InGa2Al3As6 in Cm, #8 was studied in HSE06@PBE, where its calculated bandgap energy equals 1.6 eV.
A Ga-on-Si substitution (GaSi) in ordered Ge0.5Si0.5O2 in Pc, #7 (1 out of 4) was studied in PBE (remark: doubtful: the run may have ended in a false, metastable or unconverged electronic or spin state), where its net spin magnetization integrated over the cell equals 0.414 μ_B and its largest atomic spin magnetic moment equals 0.122 μ_B.
Within PET-OMat-S (machine-learned potential), ordered Zr0.25Ti0.75CoSb in P-43m, #215 is found to have a VRH shear modulus G of 74.46 GPa, a VRH-averaged elastic modulus E of 188.2 GPa, an ω_max(Γ) of the simulation cell of 277.9 cm⁻¹, a formation energy referenced to the F-43m phases of TiCoSb and ZrCoSb of 12.57 meV atom⁻¹, a ν_VRH of 0.264 and a longitudinal wave velocity of the polycrystalline aggregate of 5.542 km/s.
Within PW91, the (0001) facet of 4H-metallic silver in P63/mmc, #194 (thickness t = 7.0 Å) (remark: doubtful) is found to have a N(E) within ~0.2 eV of E_F of 0.301 states/eV per atom.
Within Stillinger-Weber (force field), Cd2HgS2Se in P3m1, #156 is found to have an elastic stiffness constant C44 of 29.15 GPa.
Within HSE06, the (10-10) facet of In6SbAs2P3 in P31m, #157 (thickness t = 6.5 Å) is found to have an ionization energy of 5.5 eV.
The (11-20) facet of Cr3TaCN3 in P3m1, #156 (thickness t = 5.5 Å) was studied in PBE (remark: doubtful), where its calculated bandgap energy equals 0.0 eV.
A two-dimensional (2D) nanosheet of 1T-titanium(IV) telluride in P-3m1, #164 (3-layer) was studied in r²SCAN+D3(BJ), where its cleaving energy equals 0.4 J/m².